Calculated properties

Task: estimate the DFT (LDA) result for orthorhombic Ga$_{2}$TeS [Fmmm, No. 69] (remark: doubtful: it includes the strain energy of another functional's geometry).
Answer: ΔE$_{f}$ -0.33 eV atom⁻¹

Task: estimate the optB88-vdW result for WMoO6 [P21] (remark: doubtful: it includes the strain energy of another functional's geometry).
Answer: ΔE$_{f}$ -2.27 eV atom⁻¹

Task: estimate the DFT-PBEsol result for hexagonal VZn$_{3}$N$_{3}$ [P6$_{3}$/mmc, No. 194].
Answer: ΔE$_{f}$ -0.25 eV atom⁻¹

Experiment gives CdS (greenockite, P63mc) a formation enthalpy of -161.9 kJ/mol (298.15 K).
Task: estimate the SevenNet-0 (machine-learned potential) result for hexagonal cadmium(II) sulfide [P-6m2, No. 187] (remark: doubtful: it includes the strain energy of another functional's geometry).
Answer: ΔE$_{f}$ -0.38 eV atom⁻¹